Computed values

Calculations on orthorhombic Sn3Ca5Sr2N2 (Cmmm, no. 65) with r2SCAN yield an elastic constant C44 of 33.5 GPa, an elastic constant C55 of 36.8 GPa and an elastic constant C66 of 49.0 GPa.
With r2SCAN+U+rVV10, we obtain for monoclinic CoO2F2 (P2/c, no. 13) an absolute value of the nuclear quadrupole coupling constant of oxygen of 8.86 MHz, an O NQR frequency ν_NQR (highest line) of 2.66 MHz, a principal EFG component Vzz at the F site of -3.85 ×10²¹ V/m² and a (Vxx − Vyy)/Vzz at the F site of 0.02.